{"formula": "ilmenite-type ZnGeO₃", "case": "Mn substitutional on Zn (MnZn), 1/8 substitution", "xc": "DFT-r2SCAN", "substitution energy [eV]": -0.64}